Computed values

Within rev-vdW-DF2, the (0001) facet of Nb4Rh (R-3m) (13.8 Å thick film) is found to have a density of states within about 0.2 eV of the Fermi energy of 1.054 states/eV per atom. Within r²SCAN, the (010) facet of Ag5Cu (Cm) (8.5 Å thick film) is found to have a density of states within about 0.2 eV of the Fermi energy of 0.274 states/eV per atom. A film, in (110) orientation, of Au2Al (about 10 Å thick, with silver in place of the outermost gold) was studied in PBEsol, where its density of states within about 0.2 eV of the Fermi energy equals 0.274 states/eV per atom. Within r2SCAN+rVV10, Ti5Ru4Rh (P4/mmm) is found to have a density of states within about 0.2 eV of the Fermi energy of 0.387 states/eV per atom. The (100) facet of PtZn3 (I4/mmm) (9.5 Å thick film) was studied in AM05 (remark: doubtful), where its density of states within about 0.2 eV of the Fermi energy equals 0.235 states/eV per atom. A film, in (11-20) orientation, of BaAgSi (thickness ≈ 11 Å, indices referred to the ordered cell, Zn substituted for the outermost Ag) was studied in PBEsol, where its density of states within about 0.2 eV of the Fermi energy equals 0.576 states/eV per atom. The (100) facet of HfZn8 (I4/mmm) (8.3 Å thick film) was studied in SCAN+rVV10, where its density of states within about 0.2 eV of the Fermi energy equals 0.359 states/eV per atom. The (100) facet of Ba3Al2Sn2 (Immm) (11.4 Å thick film) was studied in HSE06, where its density of states within about 0.2 eV of the Fermi energy equals 0.637 states/eV per atom. The (100) facet of Sc4SbTe3 (I4/mmm) (14.5 Å thick film) was studied in r²SCAN, where its density of states within about 0.2 eV of the Fermi energy equals 0.620 states/eV per atom. Within LDA, a 2D sheet of Hf2NbTe2 (I4/mmm) (3L) (remark: doubtful) is found to have a density of states within about 0.2 eV of the Fermi energy of 0.520 states/eV per atom. Within PBEsol, CrCo5 (C2/m) (remark: doubtful) is found to have a density of states within about 0.2 eV of the Fermi energy of 1.324 states/eV per atom, a spin polarisation in the vicinity of the Fermi level of -37.76 %, a polycrystalline shear modulus in the Voigt-Reuss-Hill approximation of 133.1 GPa, a Young's modulus (Voigt–Reuss–Hill average) of 332.7 GPa, a maximum local spin moment of 1.298 μ_B and a Poisson's ratio (Voigt–Reuss–Hill average) of 0.249. The (10-10) facet of ScIrSn (P-62m) (19.5 Å thick film) was studied in vdW-DF-cx, where its density of states within about 0.2 eV of the Fermi energy equals 0.582 states/eV per atom.